Calculated properties

cubic LiAc$_{2}$FeO$_{6}$ in No. 225 / HISS (remark: not the ground state) / calculated widest gap near the Fermi level 2.670 eV / calculated gap between filled and empty levels 2.670 eV / largest spin moment on one atom 2.865 μB
(11$\bar{2}$0)-oriented hexagonal SrPtZn surface in No. 194, film thickness 6.5 Å / DFT (PBEsol) (remark: doubtful) / density of states within about 0.2 eV of the Fermi level 0.424 states/eV per atom
monoclinic ordered Sb$_{2}$Se$_{0.5}$Te$_{2.5}$ in No. 10 / HSE06+D3 / median energy of the optical transitions 2.144 eV
tetragonal YPt$_{2}$Cu$_{2}$ in No. 139 / HSE06 hybrid DFT / density of states within about 0.2 eV of the Fermi level 0.233 states/eV per atom